{"compound": "gas-phase reaction TiCl3(OSiMe3) → TiCl3 + OSiMe3", "method": "a collision-limit estimate on ωB97M-V//PBE0-D3(BJ)", "remark": "not checked against measurements; unsure, as CCSD(T) disagrees", "upper-limit estimate of log10(k∞ / s⁻¹) at T = 200 °C": -29.9, "upper-limit estimate of log10(k∞ / s⁻¹) at T = 300 °C": -21.3, "upper-limit estimate of log10(k∞ / s⁻¹) at T = 400 °C": -15.3}
{"compound": "GeSe2 with an amorphous structure", "system": "reaction Se-Se + HBr → Se-Br + H-Se of one molecule with one Se-Se bond, single bond picked as typical, 2.35 Å, attacked Se with Se/Ge neighbour counts 1/1, leaving Se with Se/Ge counts 1/1, angle 91° to the bond", "method": "PBE0-D3(BJ) on r²SCAN+rVV10 geometries", "remark": "the same calculation in r2SCAN+rVV10 missed its lab check on reaction energies; a learned potential made the glass; includes a lasting rearrangement of the glass", "ΔEr with respect to the isolated gas molecule and the empty glass host (exothermic if < 0) [eV]": 0.16}